Computed values

- TiCl4 adsorbed on bare θ-TaN(0001), ending in Ta, coverage 1.12 per nm², reacted: split into TiCl2 (on Ta) and 2 × Cl (on Ta), 2 Ti-Cl bonds opened: vdW-DF2 (remark: the same calculation in r2SCAN+rVV10 missed its lab check; the surface is metastable, as it has a lower form; other products may be lower) reactive adsorption energy from the gas (negative if exothermic) -3.35 eV
- gas-phase dissociative electron attachment e⁻ + ZrCl2(OEt) → ZrCl2⁻ + OEt: r2SCAN-D4//ωB97X-D3(BJ) (remark: not checked against measurements; a structure keeps a stray imaginary mode) thermochemical threshold energy at 0 K 3.76 eV
- disordered RuO2 layer on Ru(0001), with 3.8 OH per nm² (a model of ruthenium's native oxide), reaction O-H* + HfCl4 → O-HfCl3* + HCl, in-plane cell area 1.57 nm²: r2SCAN+rVV10 (remark: not checked against measurements; one patch of a glass that a learned potential made) reaction energy (from the separated reactants to the adsorbed products) -1.42 eV, reaction energy (from the separated reactants to the separated products) -0.93 eV, desorption energy of the gaseous product 0.48 eV
- single gas-phase pair of neutral O and Hf atoms, lowest state found, E(AB) − E(A) − E(B): scalar-relativistic r2SCAN (remark: not checked against measurements; lacks spin-orbit coupling, which matters here) interaction energy (0.8 Å apart) 141.1 eV, interaction energy (0.9 Å apart) 78.76 eV, interaction energy (1 Å apart) 43.32 eV, interaction energy (1.1 Å apart) 22.20 eV, interaction energy (1.2 Å apart) 9.138 eV, interaction energy (1.3 Å apart) 1.028 eV
- Cu at the coincidence interface of Mo(110) with N-terminated TiN(111), one solute atom per 0.98 nm², matched at 14:13 surface cells, rotated by 0.8°, TiN strained by 0.2% and -2.7%: DFT (r2SCAN) (remark: this method missed its lab check; an idealized interface, with no sites tried inside the TiN; the fracture surfaces are metastable) Rice-Wang change in the work of separation per solute atom (negative if embrittling) (solute on the TiN fracture surface) -0.93 eV, change in the work of separation per area (solute on the TiN fracture surface) -0.15 J/m²
- Ir grown pseudomorphically on Pd(110): rev-vdW-DF2 (remark: the same calculation in r2SCAN+rVV10 missed its lab check on wetting) energy per atom to add monolayer 1 from the unstrained bulk metal (negative if it wets) 1.06 eV, energy per atom to add monolayer 2 from the unstrained bulk metal -0.27 eV, energy per atom to add monolayer 3 from the unstrained bulk metal 0.22 eV, change in surface energy from the first monolayer, against the bulk metal 1.57 J/m², binding energy per atom of the first monolayer against free atoms (positive if bound) 6.65 eV, energy per atom to bury the first monolayer under the substrate's top layer -0.63 eV
- dicobalt hexacarbonyl tert-butylacetylene adsorbed on hydroxylated anatase TiO2(001), with 4.7 terminal OH per nm², associative (non-dissociative) adsorption at 0.78 nm⁻²: r2SCAN+rVV10 (remark: not checked against measurements; the real surface's reconstruction is left out) adsorption energy (negative if bound) -1.09 eV
- NH3* + Br* → NH2* + HBr* step on the (111) surface of Al3Sc with mixed Al/Sc termination: harmonic transition-state theory on r2SCAN+rVV10//rev-vdW-DF2 (remark: the same calculation in rev-vdW-DF2 missed its lab check on barriers) log10 of the forward rate constant in s⁻¹ (200 °C, per site at unit coverages) -4.4, log10 of the forward rate constant in s⁻¹ (300 °C, per site at unit coverages) -1.6, log10 of the forward rate constant in s⁻¹ (400 °C, per site at unit coverages) 0.3, log10 of the backward rate constant in s⁻¹ (300 °C, per site at unit coverages) 10.8
- the reaction CH4* → CH3* + H* on Rh(211): RPBE//rev-vdW-DF2 energy of the transition state relative to the gas-phase reactant 0.70 eV
- monoclinic HfO2 (P21/c), C on O's site next to C on O's site, charge -1, at a 4-fold site of O and a 3-fold site of O, C1 symmetry: RPBE at r2SCAN's lattice bond length C-C (at the defect) 1.477 Å
- vanadium-doped 2H-WS2 (P63/mmc) at a doping level of 3.7×10²⁰ atoms/cm³ (2% W-site substitution), layered bulk, neutral dopants in a periodic supercell, undoped r2SCAN+rVV10 lattice parameters, without SOC: TASK on r2SCAN+rVV10 geometries (remark: not checked against measurements) shift of the valence band edge on doping (aligned at the host's cores) 0.058 eV, spectral weight kept by the valence band edge 97 %, share of the valence band edge on V 5.0 %, shift of the conduction band edge on doping (aligned at the host's cores) 0.019 eV, spectral weight kept by the conduction band edge 99 %, share of the conduction band edge on V 2.3 %
- the Σ97 (978)[11-2] symmetric tilt grain boundary in bcc Mo: RPBE (remark: not checked against measurements) work of separation 3.78 J/m²
- Al2La (Fd-3m), aluminum vacancy: RPBE + dilute-defect thermodynamics (remark: the same calculation in r2SCAN missed its lab check on diffusion in compounds) effective (Arrhenius) formation energy at 300 °C (stoichiometric crystal) 1.28 eV, effective (Arrhenius) formation energy at 300 °C (0.2 at.% excess Al) 1.80 eV, effective (Arrhenius) formation energy at 300 °C (0.2 at.% excess La) 0.70 eV
- atomic C adsorbed on Si-terminated TiSi(210) (axes b < c < a): rev-vdW-DF2 (remark: the surface itself rearranges) shortest bond from adsorbate C to surface Si 1.81 Å, shortest bond from adsorbate C to surface Ti 1.93 Å
- vapor-phase elimination of atomic O from MoO(NH2)2 to give Mo(NH2)2: ωB97M-V//ωB97X-D3(BJ) (remark: not checked against measurements; a ground state's spin is unsure) bond dissociation energy at 0 K 6.53 eV
- gas-phase dissociation As(NMe2)⁻ → As⁻ + NMe2: ωB97M-V//ωB97X-D3(BJ) (remark: not checked against measurements) dissociation energy at 0 K 2.25 eV
- electron-induced dipolar dissociation of gaseous Zr(OH)4 into Zr(OH)3⁺ and OH⁻: PBE0-D3(BJ)//ωB97X-D3(BJ) (remark: not checked against measurements) thermochemical threshold energy at 0 K 9.98 eV
- amorphous indium gallium zinc oxide with an atomic ratio of In:Ga:Zn = 1:4:1, hydroxyl's O at interstitial H (charge -1; with two electrons trapped on metals): HSE06 ΔSCF on r2SCAN geometries (remark: a learned potential made the glass; without the cell's charged background, about 0.2 eV higher per unit of positive charge; some sites may ionize in a larger cell; some sites include a lasting rearrangement of the glass; most sites are probably less stable than at charge +1) core-level O 1s binding-energy shift (relative to its element's mean in the defect-free film, mean over 8 sites) 0.95 eV, core-level O 1s binding-energy shift (relative to its element's mean in the defect-free film, lowest of 8 sites) -0.10 eV, core-level O 1s binding-energy shift (relative to its element's mean in the defect-free film, highest of 8 sites) 1.41 eV
- polar orthorhombic HfO2 with Te substituting for 3.12% of the cations, mechanically free, single Hf31TeO64 SQS, monodomain, long axis as 1, polarization as 3, sign of P taken from the fluorite reference: hybrid DFT (HSE06) (remark: not checked against measurements) elastic constant C11 372 GPa, elastic constant C22 410 GPa, elastic constant C33 403 GPa, elastic constant C23 130 GPa, elastic constant C13 106 GPa, elastic constant C12 143 GPa
- non-crystalline Ga-Zn oxide of metal composition Ga:Zn = 1:5, Zn atom (bonded to 4 O; 3.74 Å from the defect) at an O vacancy holding two H (charge 0; as two H on metals; the missing O was bonded to 4 Zn; nearest metals Zn at 1.7 Å, Zn at 1.8 Å, Zn at 2.8 Å, Zn at 2.9 Å and Zn at 3.7 Å): HSE06 on r2SCAN geometries (remark: such values missed their lab check; a learned potential made the glass; the sign means little, as η is near 1) quadrupole coupling C_Q of ⁶⁷Zn -22.2 MHz
- hydroxylated monoclinic ZrO2(-111) surface (4.5 bridging OH/nm²), surface Zr atom (bonded to 6 O, and to Cl of the adsorbate; 1.6 Å below the adsorbate-free surface's top heavy atom) beside the adsorbed product of the step O-HfCl3* + H2O → O-HfCl2(OH)* + HCl (earlier: HfCl4 binds at O-H and loses Cl as HCl), surface coverage 0.75 nm⁻²: HSE06 ΔSCF on r2SCAN+rVV10 geometries (remark: its lab check passed, but had no case like this; its calibration, in a metal, may not carry over; the product may have lower forms; less sure for a transition metal in a compound) core-level Zr 3d5/2 binding energy (from the vacuum level of the adsorbate-free surface, calibrated to one measured line) 185.95 eV
- amorphous Al2O3 with 7.2 OH per 100 Å² of surface, reaction O-[C3H9Si]* + GaCl3 → O-GaCl2* + [C3H9Si]Cl at a full inhibitor layer of (dimethylamino)trimethylsilane (bound by SiMe3(NMe2) + H* → SiC3H9* + C2H7N; 2.7 per nm²), in-plane cell area 1.11 nm²: HSE06-D3(BJ)//r2SCAN+rVV10 (remark: not checked against measurements; one patch of a glass that a learned potential made; the slab has a lower form) transition-state energy (relative to the separated reactants) 0.23 eV, activation barrier (from the adsorbed state) 1.61 eV, reaction energy (from the separated reactants to the adsorbed products) -0.12 eV, reaction energy (from the separated reactants to the separated products) 0.12 eV
- Rh⁺ formation from Rh(NO)⁺ via NO loss in the gas phase: ωB97M-V//ωB97X-D3(BJ) (remark: not checked against measurements; unsure, as CCSD(T) disagrees; an atom's spin-orbit lowering may be too small) dissociation energy at 0 K 1.55 eV
- bare Ru(0001) surface, ordered monolayer of the carboxylic acid C9H18O2 (R-COOH → RCOO* + ½ H2, R = octyl), coverage 4.54 molecules nm⁻², 2 per surface cell: rev-vdW-DF2 (remark: this kind of calculation missed its lab check; such changes were mostly too negative) change in work function on coating -1.52 eV